CaMnSbH (space group P4/nmm) was studied in PBEsol (remark: not the ground state), where its electronic density of states near the Fermi level (within about 0.4 eV) equals 0.454 states/eV per atom, its spin polarisation near the Fermi level equals -18.16 % and its maximum local spin moment equals 2.122 μ_B.
Within r2SCAN, intermetallic Sc3CuPt (space group P2/c) (2/2 SL) is found to have an average volume per atom of 20.1 A^3/atom.
ZrSnS4 (zirconium tin sulfide) (space group I-4) was studied in PBEsol, where its total (electronic + ionic) dielectric constant equals 10.4.
Within PBEsol, intermetallic Mg2PtCu3 (space group R-3m) is found to have a formation enthalpy of -0.36 eV per atom.